[r2SCAN+rVV10] BiGdBr6 [C2]: energy above the hull (EAH) = 13 meV atom⁻¹, cohesive energy of the solid = 3.42 eV/atom, density = 4.98 g cm⁻³, E_form (SOC) = -1.403 eV/atom
[DFT (r2SCAN)] Sn4Pd3MnLa2 [P-4m2]: mean atoms-in-molecules (AIM) basin volume for La = 23.7 Å3, mean atoms-in-molecules (AIM) basin volume for Mn = 16.2 Å3, mean atoms-in-molecules (AIM) basin volume for Pd = 23.1 Å3, mean atoms-in-molecules (AIM) basin volume for Sn = 24.2 Å3
[r2SCAN+rVV10 shifted to the HSE06 gap] Cs2NaCaBr5 [Cmc21]: energy at which direct absorption first reaches 1 per micrometre = 5.45 eV, calculated onset energy in excess of the band gap Eg = 0.09 eV, energy at which direct absorption first reaches 10 per micrometre = 6.36 eV, linear absorption coefficient (direct transitions, 589 nm) = 0.00 per μm, ideal solar cell efficiency for a 0.5 μm thick absorber with direct absorption only = 0.0 %
[DFT (r2SCAN)] PtCoSc2 [P4/mmm]: saturation magnetisation μ_0M_s = 0.13 T, spin polarisation P(EF) = 53 %